BEEF-vdW against the same structure predicts that Li₂Bi (Cmcm) (compare: structure) has a ΔE(BEEF-vdW) vs. the trial's reported lower-lying structure of 36 meV per atom. BEEF-vdW against the same structure predicts that rock-salt zirconium monophosphide (compare: structure) has a ΔE(BEEF-vdW) vs. the trial's reported lower-lying structure of 48 meV per atom.